{"compound": "SC16 gallium(III) arsenide", "system": "As-site Te, 6.25% Te doping", "method": "DFT-LDA", "unit cell dimension a [Å]": 6.935, "average distance from the dopant site to its 4 nearest neighbors [Å]": 2.699, "relative change in volume per atom [%]": 1.987}
{"compound": "trigonal Zr10AlGaSn6", "space_group": "P-31m, no. 162", "method": "r²SCAN", "unit cell dimension a [Å]": 8.703, "unit-cell parameter c [Å]": 5.896}